Computed values

* amorphous InGaZnO4, In atom (with a share of the trapped electrons; neighbours O at 2.17, 2.20, 2.22 and 2.25 Å; nearest metal In at 2.84 Å; 2.03 Å from the defect) at an O vacancy (charge 0; the missing O was bonded to 2 In, 1 Ga and 1 Zn; nearest metals In at 2.0 Å, In at 2.1 Å, Ga at 2.4 Å, Zn at 2.4 Å and In at 3.2 Å): LAK ΔSCF on r2SCAN geometries (remark: not checked against measurements; a learned potential made the glass) indium 3d core-level binding energy minus its mean value in the film without defects -0.28 eV